Ti2SO(010) surface (Imm2, no. 44), 6.1 Å film | DFT (PBE) | surface energy γ: 1.53 J/m2